We ran r²SCAN on La₆InAgZn₄ (I4/mmm, no. 139) (uniaxial strain ∥ [001]: +2.4%) and found that its lowest zone-centre optic mode frequency (negative when imaginary) is 27.26 1/cm.
When KRbLaBiSe₄ (P2/m, no. 10) is calculated with LDA, the calculated energy gap is 1.66 eV.
When PbGeTeO₆ (P312, no. 149) is calculated with MGGAC, the average electron effective mass is 0.42 m0.
When Pb₃CdSSe₃ (Cm, no. 8) is calculated with HSE06, the enthalpy of formation is -0.59 eV/atom.